Calculated properties

Crystal; Space group; Theory; Cell volume per atom [Å³/atom]
TaNb5C6; P63/mcm; r2SCAN; 11.2